{"compound": "Zr2AlN", "space_group": "P63/mmc", "method": "SCAN+rVV10", "density of electronic states g(E) within roughly 0.4 eV on either side of the Fermi level [states/eV per atom]": 0.368}
{"compound": "Ag2GaAl4", "space_group": "R-3m", "system": "(11-20) surface, 7.5 Å film", "method": "LDA", "workfunction [eV]": 4.41}
{"compound": "NbRuP", "space_group": "Pnma", "system": "(001)-oriented surface, t_film = 10.7 Å", "method": "HSEsol", "remark": "doubtful: it includes the strain energy of another functional's geometry", "γ_surf [J/m2]": 3.21}
{"compound": "BaPbCl4", "space_group": "P4/mmm", "system": "(101)-oriented surface, t_film = 4.1 Å", "method": "v2-sregTM", "calculated direct band gap [eV]": 3.529}